alpha-Al2O3 (R-3c), Pt at an interstitial site (Pt_i), charge -1, spin 1/2, about C1 symmetry, nucleus: O with 3 Al at 1.77 to 1.95 Å, 2.68 Å from the atom with the most spin
functional: HSE06 hybrid DFT
remark: this charge is never the stable one
¹⁷O HFC principal value Aii (lowest in magnitude): -35.5 MHz
intermediate-magnitude principal value of the ¹⁷O hyperfine tensor: -35.6 MHz
largest-magnitude principal value of the ¹⁷O hyperfine tensor: -44.5 MHz
core-polarization contribution to the ¹⁷O isotropic hyperfine coupling constant: 1.55 MHz

MgO, B–Li defect pair (B_Mg–Li_Mg), charge -1, spin 1/2, about Cs symmetry, nucleus: O with 1 B at 1.58 Å and 5 Mg at 2.08 to 2.36 Å, 1.58 Å from the atom with the most spin
functional: HSE06 hybrid DFT
¹⁷O HFC principal value Aii (lowest in magnitude): -61.9 MHz
intermediate-magnitude principal value of the ¹⁷O hyperfine tensor: -62.1 MHz
largest-magnitude principal value of the ¹⁷O hyperfine tensor: -78.6 MHz
core-polarization contribution to the ¹⁷O isotropic hyperfine coupling constant: 2.32 MHz

monoclinic ZrO2 (P21/c), Ga on Zr's site next to N on O's site, charge +3, spin 1/2, on the O site with 3 Zr at a mean 2.09 Å, about C1 symmetry, nucleus: O with 1 N at 1.29 Å and 2 Zr at 2.18 to 2.43 Å, 1.29 Å from the atom with the most spin
functional: HSE06 hybrid DFT
¹⁷O HFC principal value Aii (lowest in magnitude): 18.2 MHz
intermediate-magnitude principal value of the ¹⁷O hyperfine tensor: 20.3 MHz
largest-magnitude principal value of the ¹⁷O hyperfine tensor: -111 MHz
core-polarization contribution to the ¹⁷O isotropic hyperfine coupling constant: 34.7 MHz

beta-Ga2O3, S–vacancy defect pair (S_O–V_O), charge +1, spin 1/2, on the O site with 3 Ga at a mean 1.91 Å and the O site with 3 Ga at a mean 1.91 Å, about C1 symmetry, nucleus: O with 4 Ga at 1.92 to 2.08 Å, 4.23 Å from the atom with the most spin
functional: HSE06 hybrid DFT
remark: this charge is never the stable one
¹⁷O HFC principal value Aii (lowest in magnitude): -26.3 MHz
intermediate-magnitude principal value of the ¹⁷O hyperfine tensor: -26.8 MHz
largest-magnitude principal value of the ¹⁷O hyperfine tensor: -36.2 MHz
core-polarization contribution to the ¹⁷O isotropic hyperfine coupling constant: 1.89 MHz

cubic Y2O3 (Ia-3), Ca–Si defect pair (Ca_Y–Si_Y), charge -1, spin 1/2, on the Y site with 6 O at a mean 2.28 Å and the Y site with 6 O at a mean 2.28 Å, about C1 symmetry, nucleus: O with 4 Y at 2.23 to 2.30 Å, 4.25 Å from the atom with the most spin
functional: HSE06 hybrid DFT
remark: this charge is never the stable one
¹⁷O HFC principal value Aii (lowest in magnitude): -13.7 MHz
intermediate-magnitude principal value of the ¹⁷O hyperfine tensor: -14.5 MHz
largest-magnitude principal value of the ¹⁷O hyperfine tensor: -25.1 MHz
core-polarization contribution to the ¹⁷O isotropic hyperfine coupling constant: 2.19 MHz

monoclinic HfO2, Ti–Zr defect pair (Ti_Hf–Zr_Hf), charge -2, spin 1, about C1 symmetry, nucleus: O with 3 Hf at 2.09 to 2.21 Å and 1 Ti at 2.26 Å, 2.26 Å from the atom with the most spin
functional: HSE06 hybrid DFT
¹⁷O HFC principal value Aii (lowest in magnitude): -1.19 MHz
intermediate-magnitude principal value of the ¹⁷O hyperfine tensor: 1.89 MHz
largest-magnitude principal value of the ¹⁷O hyperfine tensor: 3.16 MHz
core-polarization contribution to the ¹⁷O isotropic hyperfine coupling constant: 0.38 MHz

zircon-type ZrSiO4, P–vacancy defect pair (P_Si–V_O), charge 0, spin 1/2, about Cs symmetry, nucleus: O with 1 Si at 1.63 Å and 2 Zr at 2.16 to 2.19 Å, 2.16 Å from the atom with the most spin
functional: HSE06 hybrid DFT
¹⁷O HFC principal value Aii (lowest in magnitude): 4.88 MHz
intermediate-magnitude principal value of the ¹⁷O hyperfine tensor: 8.63 MHz
largest-magnitude principal value of the ¹⁷O hyperfine tensor: 10.4 MHz
core-polarization contribution to the ¹⁷O isotropic hyperfine coupling constant: -1.33 MHz

HfZrO4 (Pc), C on O's site next to Mg on Hf's site, polar orthorhombic phase, Hf and Zr in alternate (001) planes, charge +1, spin 1/2, on the O site with 2 Hf and 1 Zr at a mean 2.11 Å, about C1 symmetry, nucleus: O with 1 C at 1.38 Å, 1 Mg at 2.12 Å, 1 Zr at 2.31 Å and 1 Hf at 2.67 Å, 1.38 Å from the atom with the most spin
functional: HSE06 hybrid DFT
remark: this charge is never the stable one
¹⁷O HFC principal value Aii (lowest in magnitude): 1.51 MHz
intermediate-magnitude principal value of the ¹⁷O hyperfine tensor: 2.93 MHz
largest-magnitude principal value of the ¹⁷O hyperfine tensor: -57.4 MHz
core-polarization contribution to the ¹⁷O isotropic hyperfine coupling constant: 15.0 MHz

rutile SnO2 (P42/mnm), substitutional Co impurity at the Sn site (Co_Sn), charge 0, spin 1/2, about D2h symmetry, nucleus: O with 1 Co at 1.93 Å and 2 Sn at 2.08 to 2.09 Å, 1.93 Å from the atom with the most spin, mean of 4 alike
functional: HSE06 hybrid DFT
¹⁷O HFC principal value Aii (lowest in magnitude): -4.15 MHz
intermediate-magnitude principal value of the ¹⁷O hyperfine tensor: -12.8 MHz
largest-magnitude principal value of the ¹⁷O hyperfine tensor: 17.7 MHz
core-polarization contribution to the ¹⁷O isotropic hyperfine coupling constant: -4.99 MHz

wurtzite AlN (P63mc), Mg on Al's site next to O on N's site, charge +1, spin 1/2, about Cs symmetry, nucleus: O with 3 Al at 1.89 to 1.93 Å and 1 Mg at 2.02 Å, part of the defect, 3.36 Å from the atom with the most spin
functional: HSE06 hybrid DFT
¹⁷O HFC principal value Aii (lowest in magnitude): -0.07 MHz
intermediate-magnitude principal value of the ¹⁷O hyperfine tensor: 1.69 MHz
largest-magnitude principal value of the ¹⁷O hyperfine tensor: 1.71 MHz
core-polarization contribution to the ¹⁷O isotropic hyperfine coupling constant: 0.30 MHz

hafnon (HfSiO4), Ti–vacancy defect pair (Ti_Hf–V_O), charge -1, spin 1/2, about Cs symmetry, nucleus: O with 1 Si at 1.61 Å, 1 Ti at 2.13 Å and 1 Hf at 2.20 Å, 2.13 Å from the atom with the most spin, mean of 2 alike
functional: HSE06 hybrid DFT
¹⁷O HFC principal value Aii (lowest in magnitude): 1.28 MHz
intermediate-magnitude principal value of the ¹⁷O hyperfine tensor: 6.58 MHz
largest-magnitude principal value of the ¹⁷O hyperfine tensor: 7.43 MHz
core-polarization contribution to the ¹⁷O isotropic hyperfine coupling constant: 0.81 MHz

hexagonal La2O3 (P-3m1), N on O's site next to Si on La's site, charge +1, spin 1/2, on the O site with 6 La at a mean 2.73 Å, about Cs symmetry, nucleus: O with 1 Si at 1.65 Å and 3 La at 2.67 to 2.82 Å, 3.15 Å from the atom with the most spin, mean of 2 alike
functional: HSE06 hybrid DFT
remark: this charge is never the stable one
¹⁷O HFC principal value Aii (lowest in magnitude): -2.07 MHz
intermediate-magnitude principal value of the ¹⁷O hyperfine tensor: -2.19 MHz
largest-magnitude principal value of the ¹⁷O hyperfine tensor: -9.62 MHz
core-polarization contribution to the ¹⁷O isotropic hyperfine coupling constant: 1.85 MHz

rutile TiO2 (P42/mnm), Al–F defect pair (Al_Ti–F_O), charge +1, spin 1/2, about C1 symmetry, nucleus: O with 1 Al at 1.94 Å and 2 Ti at 2.16 to 2.17 Å, with the most spin
functional: HSE06 hybrid DFT
¹⁷O HFC principal value Aii (lowest in magnitude): 77.2 MHz
intermediate-magnitude principal value of the ¹⁷O hyperfine tensor: 78.4 MHz
largest-magnitude principal value of the ¹⁷O hyperfine tensor: -315 MHz
core-polarization contribution to the ¹⁷O isotropic hyperfine coupling constant: 112 MHz

alpha-quartz SiO2 (P3221), substitutional Os impurity at the Si site (Os_Si), charge -1, spin 3/2, about C2 symmetry, nucleus: O with 1 Si at 1.60 Å and 1 Os at 1.94 Å, 1.94 Å from the atom with the most spin, mean of 2 alike
functional: HSE06 hybrid DFT
¹⁷O HFC principal value Aii (lowest in magnitude): -3.01 MHz
intermediate-magnitude principal value of the ¹⁷O hyperfine tensor: -6.37 MHz
largest-magnitude principal value of the ¹⁷O hyperfine tensor: 8.75 MHz
core-polarization contribution to the ¹⁷O isotropic hyperfine coupling constant: 6.23 MHz

rutile GeO2 (P42/mnm), substitutional vanadium impurity at the Ge site, charge -1, spin 1, about D2h symmetry, nucleus: O with 2 Ge at 1.84 to 1.85 Å and 1 V at 1.97 Å, 1.97 Å from the atom with the most spin, mean of 4 alike
functional: HSE06 hybrid DFT
¹⁷O HFC principal value Aii (lowest in magnitude): 1.75 MHz
intermediate-magnitude principal value of the ¹⁷O hyperfine tensor: 4.14 MHz
largest-magnitude principal value of the ¹⁷O hyperfine tensor: 5.13 MHz
core-polarization contribution to the ¹⁷O isotropic hyperfine coupling constant: 0.17 MHz

cubic In2O3, substitutional Tc impurity at the In site (Tc_In), charge +1, spin 3/2, on the In site with 6 O at a mean 2.18 Å, about S6 symmetry, nucleus: O with 4 In at 2.15 to 2.20 Å, 4.51 Å from the atom with the most spin, mean of 6 alike
functional: HSE06 hybrid DFT
¹⁷O HFC principal value Aii (lowest in magnitude): -0.07 MHz
intermediate-magnitude principal value of the ¹⁷O hyperfine tensor: -0.28 MHz
largest-magnitude principal value of the ¹⁷O hyperfine tensor: -0.57 MHz
core-polarization contribution to the ¹⁷O isotropic hyperfine coupling constant: 0.06 MHz

InGaZnO4 (P2/m), N on O's site next to N on O's site, Ga and Zn ordered in rows, charge +1, spin 1/2, on the O site with 2 Ga and 2 Zn at a mean 1.99 Å and the O site with 2 Ga and 2 Zn at a mean 1.99 Å, about C2h symmetry, nucleus: O with 2 Ga at 1.88 to 2.16 Å and 2 Zn at 1.97 to 1.99 Å, 3.32 Å from the atom with the most spin, mean of 4 alike
functional: HSE06 hybrid DFT
¹⁷O HFC principal value Aii (lowest in magnitude): -1.26 MHz
intermediate-magnitude principal value of the ¹⁷O hyperfine tensor: -1.38 MHz
largest-magnitude principal value of the ¹⁷O hyperfine tensor: -5.88 MHz
core-polarization contribution to the ¹⁷O isotropic hyperfine coupling constant: 1.16 MHz

Si2N2O (Cmc21), Al–Al defect pair (Al_Si–Al_Si), charge -1, spin 1/2, about C1 symmetry, nucleus: O with 2 Si at 1.62 to 1.63 Å, 2.71 Å from the atom with the most spin
functional: HSE06 hybrid DFT
¹⁷O HFC principal value Aii (lowest in magnitude): 0.32 MHz
intermediate-magnitude principal value of the ¹⁷O hyperfine tensor: 0.42 MHz
largest-magnitude principal value of the ¹⁷O hyperfine tensor: -13.6 MHz
core-polarization contribution to the ¹⁷O isotropic hyperfine coupling constant: 3.59 MHz